[rMS-RPBEl] ScRuGa (space group P-62m), neutral Ga vacancy (next to 3 Ru and 6 Sc), 27-atom cell: density of states N(E) averaged over approximately EF ± 0.4 eV = 0.527 states/eV per atom
[r2SCAN+D3(BJ)] 1T-SiTe₂: density of states N(E) averaged over approximately EF ± 0.4 eV = 0.383 states/eV per atom